crystal & space group & system & functional & remark & result \\
\hline
o-HfO2 & Pca2_1, orthorhombic & complex of a Ti substitutional on Hf and a H interstitial defect & HSE & - & E_bind (> 0 is attractive) for Ti_Hf⁺¹ + H_i⁺¹ → (Ti_Hf-H_i)⁺² 0.19 eV; E_bind (> 0 is attractive) for Ti_Hf⁰ + H_i⁺¹ → (Ti_Hf-H_i)⁺¹ 0.20 eV; E_bind (> 0 is attractive) for Ti_Hf⁻¹ + H_i⁺¹ → (Ti_Hf-H_i)⁰ 0.54 eV; E_bind (> 0 is attractive) for Ti_Hf⁻¹ + H_i⁻¹ → (Ti_Hf-H_i)⁻² 0.00 eV; E_bind (> 0 is attractive) for Ti_Hf⁻² + H_i⁻¹ → (Ti_Hf-H_i)⁻³ -0.02 eV \\
LaAu2In2(1 0 1) surface & I4/mmm, tetragonal & terminated by a half layer of La over In & r²SCAN & - & Δz of surface La (positive away from the slab center) -0.49 Å \\
Sc8CoCu2 & C2/m & (001) surface, ending in Sc over Sc and Cu & r²SCAN & - & Δz of surface Sc (positive away from the slab center) -0.19 Å \\
CsHg & P-1 & (010) surface, ending in Cs over Hg & r²SCAN & - & surface formation energy 0.13 J m⁻² \\
wurtz-stannite Cu2MgSiS4(0 1 0) surface & - & terminated by 2 S over 2 Cu & r²SCAN & - & surface formation energy 0.27 J m⁻² \\
Ba2Y(CO3)2F3 & Pbcn & K on Ba's site, in the growth that favours it most & r2SCAN with HSE06 band edges & further charges may be stable & defect formation energy at mid-gap -1.09 eV \\
HgZn2S3(1 3 2) surface & Fdd2, orthorhombic & terminated by HgZn2S3 over HgZn2S3, from the bulk band edges & HSE & - & E_vac − E_VBM 6.53 eV \\
Sc(TeO3)F & Pnna, orthorhombic & Cl substitutional on O, Wyckoff 8e, x = 0.05, y = 0.16, z = 0.35 & r2SCAN with HSE06 band edges & - & ZPL for capture of a valence-band hole (initial charge state 0) 2.77 eV; E_rel (h⁺ capture at q = 0) 1.46 eV; avg. phonon energy (h⁺ capture at q = 0) 50 meV; lower bound on the Huang–Rhys factor S for hole capture in charge state 0 29.1; classical energy barrier for hole capture by multiphonon emission at charge 0 0.29 eV; luminescence band maximum for radiative capture of a hole by the defect with charge 0 1.31 eV \\
La6Ge2Te3Se(1 0 0) surface & C2/m, monoclinic & terminated by La over LaGeTe & r2SCAN+rVV10 & - & Δz of surface La (positive away from the slab center) -0.15 Å \\
(WxFe1−x)2B (x = 0.25) & I4/mcm, tetragonal & random-alloy phase & r²SCAN & - & heat of mixing 95.7 meV atom⁻¹; enthalpic interaction parameter 0.765 eV per shared site; net spin moment ms 1.14 Bohr magnetons per atom; mass density 10.25 g cm⁻³; volume expansion relative to Vegard's rule 2.0 % \\
Mg2Cd3TeS4 & I-4m2 & S vacancy, site 4f at 0 0.5 0.64 & r2SCAN+rVV10 with HSE06 band edges & further charges may be stable & (+2/0) thermodynamic transition level above the valence band edge 0.48 eV; (+2/0) thermodynamic transition level below the conduction band edge 1.29 eV \\
PdAu2F8(1 1 -1) surface & P2_1/c, monoclinic & terminated by a half layer of F over F (out of AuF), Au (out of AuF), a half layer of F and F, from the bulk band edges & HSE & - & electron affinity χ 6.46 eV \\